First-principles data

amorphous oxide of Ga and Zn in the atomic ratio 1:2, O atom (bonded to 1 Ga and 3 Zn at 1.84 to 2.08 Å), sample 3, generated by quenching, no defect introduced | LAK on r2SCAN geometries (remark: such values missed their lab check; a learned potential made the glass) | ¹⁷O QCC (C_Q) -3.20 MHz
amorphous oxide of Ga and Zn in the atomic ratio 2:1, O atom (bonded to 2 Ga and 1 Zn; 3.53 Å from the defect) at interstitial H (charge -1; as H on metal; nearest metals Ga at 1.6 Å, Zn at 1.8 Å, Zn at 3.0 Å, Ga at 3.4 Å and Ga at 3.4 Å) | HSE06 on r2SCAN geometries (remark: such values missed their lab check; a learned potential made the glass; usually not the lowest form at this charge) | ¹⁷O QCC (C_Q) 5.84 MHz
amorphous Ga-Zn oxide (Ga:Zn = 5:1), O atom (bonded to 3 Ga; 1.56 Å from the defect) at an O vacancy holding two H (charge +2; as one H on metal and a hydroxyl; the missing O was bonded to 3 Ga; nearest metals Ga at 1.8 Å, Ga at 1.8 Å, Ga at 2.5 Å, Ga at 3.3 Å and Ga at 3.4 Å) | LAK on r2SCAN geometries (remark: such values missed their lab check; a learned potential made the glass; the sign means little, as η is near 1) | ¹⁷O QCC (C_Q) 3.31 MHz
amorphous oxide of In and Ga in the atomic ratio 1:2, O atom (bonded to 1 In and 2 Ga; 3.63 Å from the defect) at interstitial H (charge +1; as a hydroxyl; nearest metals Ga at 2.4 Å, Ga at 2.5 Å, In at 3.0 Å, Ga at 3.2 Å and Ga at 3.3 Å) | HSE06 on r2SCAN geometries (remark: such values missed their lab check; a learned potential made the glass; includes a lasting rearrangement of the glass) | ¹⁷O QCC (C_Q) 3.97 MHz
In-Ga-Zn oxide (amorphous, 1:3:6 metal atomic ratio), O atom (bonded to 2 Ga and 1 Zn; 3.88 Å from the defect) at interstitial H (charge -1; as a hydroxyl; nearest metals Ga at 2.3 Å, Zn at 2.3 Å, Zn at 2.6 Å, Zn at 2.7 Å and Zn at 2.8 Å) | DFT-r2SCAN (remark: such values missed their lab check; a learned potential made the glass; metals trap two of the electrons, and in HSE06 such forms are almost never as stable as charge +1) | ¹⁷O QCC (C_Q) 4.29 MHz | asymmetry parameter η of the electric field gradient tensor 0.35
amorphous In-Zn oxide (In:Zn = 2:1), O atom (bonded to 4 In; 3.28 Å from the defect) at an O vacancy with one H 3.7 Å away (charge -1; as H on metal; the missing O was bonded to 1 In and 2 Zn; the metals nearest to the vacant site are Zn at 1.7 Å, In at 1.8 Å, Zn at 1.8 Å, Zn at 3.0 Å and In at 3.4 Å) | DFT-r2SCAN (remark: such values missed their lab check; a learned potential made the glass; it may ionize in a larger cell; metals trap two of the electrons, and in HSE06 such forms are almost never as stable as charge +1) | ¹⁷O QCC (C_Q) -2.32 MHz | asymmetry parameter η of the electric field gradient tensor 0.54
In-Ga-Zn oxide (amorphous, 2:1:3 metal atomic ratio), O atom (bonded to 2 In and 3 Zn; to 1 In and 3 Zn without the defect; 3.71 Å from the defect) at an O vacancy holding one H (charge -1; as H on metal; the missing O was bonded to 1 Ga and 3 Zn; nearest metals Ga at 1.8 Å, Zn at 1.9 Å, Zn at 2.5 Å, Zn at 2.9 Å and Zn at 3.3 Å) | DFT-r2SCAN (remark: such values missed their lab check; a learned potential made the glass; it may ionize in a larger cell; metals trap two of the electrons, and in HSE06 such forms are almost never as stable as charge +1) | ¹⁷O QCC (C_Q) 1.39 MHz | asymmetry parameter η of the electric field gradient tensor 0.59
amorphous oxide of In and Ga in the atomic ratio 1:5, O atom (bonded to 1 In and 2 Ga; 2.64 Å from the defect) at an O vacancy (charge 0; the missing O was bonded to 1 In and 2 Ga; nearest metals In at 1.8 Å, Ga at 1.8 Å, Ga at 3.0 Å, Ga at 3.1 Å and Ga at 3.5 Å) | HSE06 on r2SCAN geometries (remark: such values missed their lab check; a learned potential made the glass) | ¹⁷O QCC (C_Q) 6.46 MHz
amorphous Ga-Zn oxide (Ga:Zn = 1:1), O atom (bonded to 2 Ga and 1 Zn; 3.38 Å from the defect) at interstitial H (charge -1; as H on metal; nearest metals Zn at 1.7 Å, Zn at 1.7 Å, Zn at 2.8 Å, Zn at 3.1 Å and Ga at 3.2 Å) | HSE06 on r2SCAN geometries (remark: such values missed their lab check; a learned potential made the glass; usually not the lowest form at this charge) | ¹⁷O QCC (C_Q) 5.67 MHz
In-Ga-Zn oxide (amorphous, 1:4:1 metal atomic ratio), O atom (bonded to 3 Ga at 1.85 to 1.91 Å), sample 6, generated by quenching, no defect introduced | r2SCAN with semicore states (remark: such values missed their lab check; a learned potential made the glass) | ¹⁷O QCC (C_Q) 7.12 MHz
In-Ga-Zn oxide (amorphous, 3:1:1 metal atomic ratio), O atom (bonded to 1 In, 2 Ga and 1 Zn; 2.77 Å from the defect) at interstitial H (charge -1; as H on metal; nearest metals Zn at 1.6 Å, In at 2.0 Å, In at 2.7 Å, Ga at 3.1 Å and In at 3.4 Å) | HSE06 on r2SCAN geometries (remark: such values missed their lab check; a learned potential made the glass; usually not the lowest form at this charge) | ¹⁷O QCC (C_Q) 3.03 MHz
amorphous In2O3, O atom (bonded to 3 In; 3.59 Å from the defect) at interstitial H (charge -1; as H on metal; nearest metals In at 1.7 Å, In at 3.1 Å, In at 3.1 Å, In at 3.2 Å and In at 3.5 Å) | DFT-r2SCAN (remark: such values missed their lab check; a learned potential made the glass; usually not the lowest form at this charge; includes a lasting rearrangement of the glass) | ¹⁷O QCC (C_Q) 5.70 MHz | asymmetry parameter η of the electric field gradient tensor 0.07